Simulation summary

Calculations on Fe3Rh (Fm-3m, No. 225) with hybrid DFT (HSE06) yield a near-Fermi-level density of states (DOS, window half-width ≈ 0.2 eV) of 0.236 states/eV per atom, a spin polarization near E_F of -43.09 % and a highest spin moment of any atom of 3.153 μ_B.
Calculations on Mg2Pt4B (Cmmm) (at 6 GPa) with hybrid DFT (HSE06) yield a near-Fermi-level density of states (DOS, window half-width ≈ 0.2 eV) of 0.221 states/eV per atom.